First-principles data

Calculations on gaseous PdO2 (name: palladium dioxide) with PBE0-D3(BJ)//ωB97X-D3(BJ) (remark: not checked against measurements; a ground state's spin is unsure; not a one-electron transition, so may not be a spectrum's first strong band) yield a vertical electron affinity of 2.89 eV.
Calculations on gaseous NiF(dmap) (name: (1-dimethylamino-2-propoxo)fluoronickel) with PBE0-D3(BJ)//ωB97X-D3(BJ) (remark: not checked against measurements; the double hybrid and the other functionals disagree) yield a vertical electron affinity of 0.40 eV.